First-principles data

Experiment gives VSi2 (P6222) a band gap of 0 eV (a metal, no gap). With HSE06, we obtain for tetragonal VSi₂ (I4/mmm) a calculated VBM–CBM gap of 0.00 eV.

Calculations on trigonal K₂LiMnH₆ (P3̄m1) with evGW0@r2SCAN (remark: doubtful) yield a calculated VBM–CBM gap of 2.92 eV.

Calculations on tetragonal NaAuC₂ (P4/mmm) (biaxial ε_∥ = -1%, (001) plane) with DD-RSH-CAM yield a calculated VBM–CBM gap of 2.70 eV.

Calculations on tetragonal Nb₇W (I4/mmm) with HSEsol yield a calculated VBM–CBM gap of 0.00 eV.

In the lab, unstrained Kr (solid) shows a band gap of 11.6 eV (between occupied and unoccupied single-particle bands). With LDA, we obtain for cubic Kr (Fm3̄m) (biaxial ε_∥ = +1%, (111) plane) a calculated VBM–CBM gap of 6.77 eV.

With HSE06, we obtain for tetragonal ordered LuSe₀.₈S₀.₂ (I4/mmm) (biaxial ε_∥ = -2%, (001) plane) a calculated VBM–CBM gap of 0.00 eV.

When unstrained La2O3 (P-3m1) is measured, the band gap is 6.0 eV (indirect, approximate). With MN12-L, we obtain for hexagonal La₂O₃ (sheared by +1.8% between the [112̄0] and [11̄00] axes) a calculated VBM–CBM gap of 3.83 eV.

With DD-PBE0, we obtain for orthorhombic PbCd₂STe₂ (Imm2) (biaxial ε_∥ = +1%, (001) plane) a calculated VBM–CBM gap of 1.61 eV.

Calculations on tetragonal Ti₄CoHg₃ (P4/mmm) with HSE06 yield a calculated VBM–CBM gap of 0.00 eV.

Calculations on monoclinic PbCrF₄ (C2/m) with HSE06 yield a calculated VBM–CBM gap of 3.57 eV.

Calculations on orthorhombic SrPd₅Ga₂ (Immm) ((100) biaxial strain, ε_∥ = +2.4%, ε_⊥ = 0) with HSE06 yield a calculated VBM–CBM gap of 0.00 eV.

As measured, ZrS2 (phase not stated) has a band gap of 1.68 eV (indirect). With LDA (VWN), we obtain for cubic ZrS₂ (Fd3̄m) a calculated VBM–CBM gap of 0.36 eV.